DFT results

crystal, symmetry, system, theory, result
SnIrCoMg, F-43m, on the lattice of MgRuIrSn, MACE-MPA-0 (machine-learned potential), GH 45.21 GPa; isotropic Young's modulus in the Voigt–Reuss–Hill (VRH) scheme 119.5 GPa; C11 141.5 GPa; C12 96.86 GPa; C44 72.22 GPa; Voigt-Reuss-Hill Poisson ratio ν_VRH 0.322
ScNaTe2, R-3m, -, MACE-MPA-0 (machine-learned potential), GH 19.37 GPa; isotropic Young's modulus in the Voigt–Reuss–Hill (VRH) scheme 47.73 GPa; C11 65.85 GPa; C12 15.88 GPa; C13 16.29 GPa; C33 43.10 GPa
In8Al2P8BiSb, Pm, -, PET-MAD-S 1.6 (machine-learned potential), GH 27.22 GPa; isotropic Young's modulus in the Voigt–Reuss–Hill (VRH) scheme 71.00 GPa; Voigt-Reuss-Hill Poisson ratio ν_VRH 0.304; longitudinal sound velocity vl (polycrystalline) 4.473 km s⁻¹; polycrystalline transverse sound velocity 2.373 km s⁻¹; Debye temperature from elastic constants 264.4 K
Pt9Pd2Mn, P4/mmm, -, MACE-MPA-0 (machine-learned potential), GH 67.93 GPa; isotropic Young's modulus in the Voigt–Reuss–Hill (VRH) scheme 185.5 GPa; C11 287.4 GPa; C12 203.4 GPa; C13 197.9 GPa; C33 293.1 GPa
Sr4PbO5, I4/mmm, -, SevenNet-l3i5 (machine-learned potential), GH 48.22 GPa; isotropic Young's modulus in the Voigt–Reuss–Hill (VRH) scheme 120.6 GPa; C11 144.2 GPa; C12 53.24 GPa; C13 43.21 GPa; C33 156.7 GPa
BaCsP, P4/nmm, -, MACE-MPA-0 (machine-learned potential), GH 10.29 GPa; isotropic Young's modulus in the Voigt–Reuss–Hill (VRH) scheme 25.55 GPa; C11 28.63 GPa; C12 5.20 GPa; C13 10.72 GPa; C33 42.09 GPa
ScBaP2O8, P-3m1, -, MACE-MPA-0 (machine-learned potential), GH 30.83 GPa; isotropic Young's modulus in the Voigt–Reuss–Hill (VRH) scheme 80.09 GPa; C11 127.0 GPa; C12 59.43 GPa; C13 38.79 GPa; C33 87.19 GPa
Mn5SeTe4, I-4m2, on the lattice of Cd5SeTe4, r2SCAN, GH 14.37 GPa; isotropic Young's modulus in the Voigt–Reuss–Hill (VRH) scheme 37.18 GPa; C11 52.40 GPa; C12 14.66 GPa; C13 23.69 GPa; C33 41.81 GPa
ZnPtFeTi, F-43m, -, MACE-MPA-0 (machine-learned potential), GH 28.99 GPa; isotropic Young's modulus in the Voigt–Reuss–Hill (VRH) scheme 82.25 GPa; C11 257.4 GPa; C12 79.83 GPa; C13 167.1 GPa; C33 171.7 GPa
KGaBiH, P3m1, -, PBEsol, GH 14.90 GPa; isotropic Young's modulus in the Voigt–Reuss–Hill (VRH) scheme 36.86 GPa; C11 66.07 GPa; C12 20.84 GPa; C13 10.98 GPa; C33 23.21 GPa
SbTaO4, Cmc21, -, PET-OMAD-S (machine-learned potential), GH 25.93 GPa; isotropic Young's modulus in the Voigt–Reuss–Hill (VRH) scheme 69.22 GPa; Voigt-Reuss-Hill Poisson ratio ν_VRH 0.335; longitudinal sound velocity vl (polycrystalline) 3.746 km s⁻¹; polycrystalline transverse sound velocity 1.866 km s⁻¹; Debye temperature from elastic constants 261.0 K
HgPb4SeTe4, I4/mmm, -, PBEsol, GH 21.78 GPa; isotropic Young's modulus in the Voigt–Reuss–Hill (VRH) scheme 55.78 GPa; C11 66.33 GPa; C12 41.32 GPa; C13 12.51 GPa; C33 117.5 GPa